Calculations on rhombohedral IrO₃ (R3̄c, No. 167) (+2% biaxial (112̄0) strain at constant perpendicular cell length) with r²SCAN yield a mean distance to the nearest neighbour of 1.922 Å, a shortest distance from O to its first shell of neighbours of 1.919 Å and a longest distance from O to its first shell of neighbours of 1.930 Å.
With r2SCAN+D3(BJ), we obtain for Al2TeS4 (C2/m) (on the lattice of In2TeS4) a mean distance to the nearest neighbour of 2.301 Å and a mean distance from the Al site to its 4 nearest neighbours of 2.297 Å.
With r²SCAN, we obtain for monoclinic Ti₃Se₅ (C2/c, No. 15) (+3.6% [010] uniaxial strain, lateral dimensions fixed) a mean distance to the nearest neighbour of 2.543 Å, a shortest distance from Se to its first shell of neighbours of 2.525 Å and a longest distance from Se to its first shell of neighbours of 2.685 Å.
Calculations on monoclinic InAl₃STe₅ (Cm, No. 8) (using the InSb₃STe₅ cell parameters) with r2SCAN+rVV10 yield a mean distance to the nearest neighbour of 2.567 Å and a mean distance from the Al site to its 6 nearest neighbours of 3.017 Å.
Calculations on orthorhombic Zr₂VN₃ (Immm, No. 71) (+1% [100] uniaxial strain, lateral dimensions fixed) with PBEsol yield a mean distance to the nearest neighbour of 2.188 Å, a shortest distance from Zr to its first shell of neighbours of 2.201 Å and a longest distance from Zr to its first shell of neighbours of 2.278 Å.
With r²SCAN, we obtain for InGaAl2Sb4 (P222) (+3.38% shear strain between [010] and [100]) a mean distance to the nearest neighbour of 2.830 Å, a shortest distance from Al to its first shell of neighbours of 2.771 Å and a longest distance from Al to its first shell of neighbours of 3.186 Å.
With HSE06, we obtain for delafossite InAgO₂ (applied [11̄00]–[112̄0] shear of +3.38%) a mean distance to the nearest neighbour of 2.104 Å, a shortest distance from Ag to its first shell of neighbours of 2.083 Å and a longest distance from Ag to its first shell of neighbours of 2.083 Å.
Calculations on monoclinic YMn₃Ga₉ (C2/m, No. 12) with PBEsol yield a mean distance to the nearest neighbour of 2.553 Å, a lattice constant b of 12.47 Å, a β of the conventional cell of 111.5 ° and a mean distance from the Ga site to its first shell of neighbours of 2.816 Å.
With HSE06+D3, we obtain for monoclinic In₂Ga₂SSe₃ (Pm, No. 6) (-3.6% biaxial (001) strain at constant perpendicular cell length) a mean distance to the nearest neighbour of 2.423 Å, a shortest distance from S to its first shell of neighbours of 2.326 Å and a longest distance from S to its first shell of neighbours of 2.523 Å.
Calculations on gamma-Ti3O5 (C2/c) (-3.6% uniaxial strain along [100], other dimensions held) with r²SCAN yield a mean distance to the nearest neighbour of 1.929 Å, a shortest distance from Ti to its first shell of neighbours of 1.868 Å and a longest distance from Ti to its first shell of neighbours of 2.136 Å.
Calculations on monoclinic KHF₂ (C2/m, No. 12) (using the TlHF₂ cell parameters) with PBEsol yield a mean distance to the nearest neighbour of 1.558 Å and a mean distance from the K site to its 6 nearest neighbours of 2.776 Å.
With PBEsol, we obtain for rhombohedral Cr₃Zn₃O₈ (R3̄m, No. 166) (magnetic moments in a 120° arrangement) a mean distance to the nearest neighbour of 1.963 Å.